Simulation summary

Experiment gives unstrained ZnO (hexagonal) a band gap of 3.3 eV (298 K, direct, approximate). According to GW (G₀W₀@LDA), rocksalt ZnO (-2% biaxial strain in the (111) plane) has a calculated electronic band gap of 2.4 eV.

At the GLLB-SC level, kesterite-type Cu2ZnSnS4 (-2% uniaxial strain along [001]) shows a calculated electronic band gap of 1.1 eV.